Computed values

Calculations on Al at the Σ11 (113)[1-10] symmetric tilt grain boundary in fcc Au (one solute atom per 0.71 nm²) with r²SCAN (remark: this method missed its lab check) yield an E_seg at the most favorable segregation site, relative to a substitutional site in bulk Au (negative if bound) of -0.12 eV.